Computed values

PBE run on Ge6SiC3 (Cm, No. 8) (remark: doubtful: it includes the strain energy of another functional's geometry) finished: mixing enthalpy with respect to Cm Ge3Si2 and Cm Ge3C2 = -16.19 meV per atom
GFN1-xTB (tight binding) run on Ge6Si3C (Cm, No. 8) finished: mixing enthalpy with respect to Cm Ge3Si2 and Cm Ge3C2 = 73.38 meV per atom